Calculated properties

K2RuTaO6 [Fm-3m]; DFT-r2SCAN; computed electronic band gap: 0.85 eV
Cs2CrI3Br [#31]; r2SCAN+U; volume: 51.1 Å^3/atom
KMgAlF6 [#129]; DFT-r2SCAN; computed electronic band gap: 7.05 eV
stannite Cu2HgSiTe4 [I-42m]; HSEsol; enthalpy of formation: -0.23 eV atom⁻¹
(PBrCl2)(POBr3) [#2]; r2SCAN+D4; magnetization M: 0.00 μ_B/atom
Tl2YCuTe3 [#194]; DFT-PBEsol; fully quasi-harmonic average linear thermal expansivity at 300 K using the PBEsol functional: 19.6 10⁻⁶/K; PBEsol percentage of the other modes' thermal expansion cancelled at 300 K by phonons that stiffen on expansion: 3 %
Na3WCl6 [#14]; r2SCAN+rVV10; max. atomic moment: 1.80 μB; μ_0M_s: 0.00 T; energy by which FM order is favored over the best competing order: -3 meV per magnetic atom
MgCdTe2 [#115]; DFT-HSE06; computed electronic band gap: 2.28 eV
Tl2AgSbTe4 [#121]; DFT-HSE06; computed electronic band gap: 0.25 eV
CsCl-type GdAg [#221]; DFT-PBE; magnetization M: 0.00 μ_B/atom
K4MnO3I2 [C2/m]; r2SCAN+rVV10; max. atomic moment: 2.40 μB; μ_0M_s: 0.00 T; energy by which FM order is favored over the best competing order: -166 meV per magnetic atom
HfWCo [#74]; DFT-r2SCAN; magnetization M: 0.00 μ_B/atom